At the HISS level, S on O's site in α-quartz GeO2 [P3121] (net spin 1 μB at charge +1 and 0 μB at charge 0) (remark: the same atoms are lower as another defect; this method missed its lab check) shows a (+1/0) CTL above the VBM of 2.21 eV and a (+1/0) CTL below the CBM of 4.71 eV.
At the HSE level, interstitial Ag in α-Al2O3 [R-3c] (net spin 2 μB at charge +3 and 1 μB at charge +2) (remark: the same atoms are lower as another defect) shows a (+3/+2) CTL above the VBM of 1.03 eV and a (+3/+2) CTL below the CBM of 7.08 eV.
At the HSE level, Ni on Ti's site in tetragonal PbTiO3 [P4mm] (remark: less sure for a partly filled d or f shell; the host's gap is unsure; this method missed its lab check) shows a (-1/-2) CTL above the VBM of 0.38 eV and a (-1/-2) CTL below the CBM of 2.74 eV.
According to HSEsol, calcium replacing gallium adjacent to magnesium replacing gallium (CaGa–MgGa) in monoclinic gallium oxide (charge-state-specific ground-state geometry) (remark: the pair may not be bound; its two charges lie on unlike sites or axes; not checked against measurements) has a (0/-1) CTL above the VBM of 1.19 eV, a d(ET − EV)/dp, 0/-1 level of 3 meV/GPa and a pressure coefficient of the (0/-1) transition level relative to the conduction band, as depth below the CBM of 41 meV/GPa.
According to r²SCAN, vanadium replacing silicon in 4H-silicon carbide (charge-state-specific ground-state geometry) (remark: not checked against measurements) has a (0/-1) CTL above the VBM of 1.75 eV, a d(ET − EV)/dp, 0/-1 level of 14 meV/GPa and a pressure coefficient of the (0/-1) transition level relative to the conduction band, as depth below the CBM of -12 meV/GPa.
According to HISS, Ca on Sn's site in rutile SnO2 [P42/mnm] (net spin 1 μB at charge -1 and 0 μB at charge -2) (remark: this method missed its lab check) has a (-1/-2) CTL above the VBM of 1.82 eV and a (-1/-2) CTL below the CBM of 2.23 eV.
At the HSE level, the silicon interstitial (Si_i) in luzonite-type Ga0.75Al0.25As (chemically ordered alloy) (remark: a lower state may be missing; this method missed its lab check) shows a (+2/0) CTL above the VBM of 0.92 eV and a (+2/0) CTL below the CBM of 0.75 eV.
According to DD-r2SCAN, iron replacing aluminum (FeAl) in rhombohedral lanthanum aluminate (charge-state-specific ground-state geometry) (remark: not checked against measurements) has a (0/-1) CTL above the VBM of 4.37 eV.